MgZn<sub>3</sub>S<sub>4</sub> [P3m1], arsenic-for-sulfur substitution (As<sub>S</sub>) (site 2 of 4), 6.25% As-doped | hybrid DFT (HSE06) (remark: doubtful: a missing or small moment may come from starting with too little spin, or none) | total magnetization of the cell: 0.000 μ_B | max. atomic spin moment m<sub>s</sub>: 0.000 μ_B
CsLiMoO4 [F-43m], Pb substituting for Li, 1 in 4 | DFT (PBEsol) (remark: doubtful) | total magnetization of the cell: 0.334 μ_B | max. atomic spin moment m<sub>s</sub>: 0.027 μ_B
K<sub>2</sub>TaNbO<sub>6</sub> [Amm2], neutral oxygen monovacancy (V<sub>O</sub>) (site 3 of 5), cell size N<sub>atoms</sub> = 30 | DFT (r2SCAN) (remark: doubtful: the moment doesn't fit the electron count, so bands are partly filled on this k-mesh) | total magnetization of the cell: 1.259 μ_B | max. atomic spin moment m<sub>s</sub>: 0.205 μ_B
WMoS<sub>3</sub>Se [P3m1], bismuth-for-selenium substitution (Bi<sub>Se</sub>), site fraction 1/4 | DFT (PBE) (remark: doubtful: the moment doesn't fit the electron count, so bands are partly filled on this k-mesh) | total magnetization of the cell: 0.620 μ_B | max. atomic spin moment m<sub>s</sub>: 0.159 μ_B
AgInTe<sub>2</sub> [I-42d], neutral tellurium-on-indium antisite defect (Te<sub>In</sub>), cell size N<sub>atoms</sub> = 32 | DFT (PBE) (remark: doubtful) | total magnetization of the cell: 0.249 μ_B | max. atomic spin moment m<sub>s</sub>: 0.063 μ_B
W<sub>3</sub>MoSe<sub>6</sub>Te<sub>2</sub> [Pmm2], antimony-for-tellurium substitution (Sb<sub>Te</sub>), site fraction 1/4 | PBE+D3(BJ) (remark: doubtful: the moment doesn't fit the electron count, so bands are partly filled on this k-mesh) | total magnetization of the cell: 0.602 μ_B | max. atomic spin moment m<sub>s</sub>: 0.075 μ_B
InGaAl2O6 [R3, No. 146], V(In)×, periodic cell with 40 atoms | PBE+D3(BJ) | total magnetization of the cell: 3 μ_B | max. atomic spin moment m<sub>s</sub>: 0.565 μ_B
Mo2S2SeTe [P3m1], Sb substituting for Mo (site 4 of 4), 1 in 12 | DFT-LDA (remark: doubtful) | total magnetization of the cell: 0.125 μ_B | max. atomic spin moment m<sub>s</sub>: 0.092 μ_B
Ti<sub>2</sub>Pt<sub>2</sub>SiGe [P-4m2], copper-for-platinum substitution (Cu<sub>Pt</sub>), site fraction 1/8 | DFT (r2SCAN) | total magnetization of the cell: 0.969 μ_B | max. atomic spin moment m<sub>s</sub>: 0.149 μ_B
InGa<sub>2</sub>AlAs<sub>4</sub> [P3m1], neutral arsenic monovacancy (V<sub>As</sub>) (next to 3 Ga and 1 In), cell size N<sub>atoms</sub> = 32 | DFT (PBE) (remark: doubtful) | total magnetization of the cell: 0.011 μ_B | max. atomic spin moment m<sub>s</sub>: 0.001 μ_B
Cs<sub>6</sub>OCl<sub>4</sub> [R-3c], tellurium-for-chlorine substitution (Te<sub>Cl</sub>) (8-fold site), site fraction 1/16 | DFT (PBEsol) | total magnetization of the cell: 1 μ_B | max. atomic spin moment m<sub>s</sub>: 0.234 μ_B
In2MnFeO6 [P-6m2], Sn substituting for In, 1 in 6 | DFT (PBE) (remark: not the ground state) | total magnetization of the cell: 25.32 μ_B | max. atomic spin moment m<sub>s</sub>: 3.558 μ_B
ZrSiO4 [F-43m], neutral Si vacancy, 24-atom cell | WC | total magnetization of the cell: 2 μ_B | max. atomic spin moment m<sub>s</sub>: 0.304 μ_B
Ga<sub>2</sub>Al<sub>2</sub>PAs<sub>3</sub> [P1], neutral gallium-on-arsenic antisite defect (Ga<sub>As</sub>) (site 3 of 3), cell size N<sub>atoms</sub> = 32 | PBE+D3 (remark: doubtful) | total magnetization of the cell: 0.098 μ_B
alpha-Ge<sub>3</sub>N<sub>4</sub>, carbon-for-nitrogen substitution (C<sub>N</sub>) (site 3 of 4), site fraction 1/16 | DFT (PBE) (remark: doubtful) | total magnetization of the cell: 0.500 μ_B | max. atomic spin moment m<sub>s</sub>: 0.126 μ_B
NaCoCl3 [Cmcm], Ca substituting for Na, 1 in 6 | DFT (PBEsol) | total magnetization of the cell: 17 μ_B | max. atomic spin moment m<sub>s</sub>: 2.388 μ_B